Calculated properties

At the r2SCAN level, intermetallic GdLaPt4 (F-43m, cubic) shows a theoretical band gap E_g of 0.00 eV.
According to HSE06, Sr2RuSnO6 (strontium ruthenium tin oxide) (I4/m, tetragonal) has a largest atomic spin magnetic moment of 1.202 μB.
According to PBE, C5GeSi4Sn2 (P3m1, trigonal) has a mean density of states in a window of roughly ±0.4 eV centred on E_F of 0.153 states/eV per atom.
At the MACE-MPA-0 (machine-learned potential) level, RbLaRu2O6 (rubidium lanthanum ruthenium oxide) (P4/mmm, tetragonal) shows a Hill-averaged shear modulus G_H of 57.30 GPa, an E_VRH of 154.8 GPa, an elastic modulus C11 of 222.5 GPa, an elastic modulus C12 of 137.2 GPa, an elastic modulus C13 of 139.6 GPa and an elastic modulus C33 of 286.2 GPa.
According to r2SCAN, RbFeTe2 (rubidium iron telluride) (C2/c, monoclinic) (+0.75% biaxial strain parallel to (100)) has a total magnetic moment per atom of 0.00 μB per atom.
According to SevenNet-0 (machine-learned potential), intermetallic NiAgIr2 (P4mm, tetragonal) has a lowest q = 0 optical phonon frequency ν_opt (minus sign if imaginary) of 81.69 cm-1.
At the PBE level, a sheet of ZrTiSe4 (zirconium titanium selenide) (both in-plane lattice constants changed by +0.8%) shows a lowest q = 0 optical phonon frequency ν_opt (minus sign if imaginary) of -95.03 cm-1.
At the LDA level, Ni2STe (Cm, monoclinic) shows a theoretical band gap E_g of 0.00 eV.
According to r2SCAN, HgZn5Se6 (mercury zinc selenide) (Pm, monoclinic) (+2% (001) biaxial strain, out-of-plane dimension fixed) has an average nearest-neighbor distance of 2.490 Å, a shortest center-to-vertex distance in the Hg coordination polyhedron of 2.658 Å and a longest center-to-vertex distance in the Hg coordination polyhedron of 2.668 Å.
According to r2SCAN+D4, Al4S2SeTe (P3m1, trigonal) has a CBM effective mass of 0.48 m_0.
According to PBE, RuNi2Si6 (Immm) has a formation energy from the elements of -0.36 eV/atom.
At the PBE level, Ce2HfO6 (cerium hafnium oxide) (I4/mmm, tetragonal) (remark: doubtful: it includes the strain energy of another functional's geometry) shows an E − E(P-3m1) of 19.02 meV per atom.
In the lab, Ni3Fe (Cu3Au type, Pm-3m) shows a saturation moment per atom of 1.2 μB (0 K, ordered state). At the r2SCAN level, intermetallic Ni3Fe (R-3m, rhombohedral) shows a total magnetic moment per atom of 1.22 μB per atom.
At the PBE level, HfC (hafnium carbide) (P6_3mc, hexagonal) (-1.5% biaxial strain parallel to (0001)) shows a lowest q = 0 optical phonon frequency ν_opt (minus sign if imaginary) of 64.57 cm-1.
According to PBEsol, a sheet of Cr2GeI2Pb (both in-plane lattice constants changed by +1%) (remark: doubtful) has an electron work function of 4.58 eV.
At the HSEsol level, HfZrSe4 (I-4m2) (+3% uniaxial strain along [001]) (remark: doubtful: the step to a band edge, which was taken from another method's bands, may not hold here) shows a theoretical direct gap E_g,dir of 0.811 eV.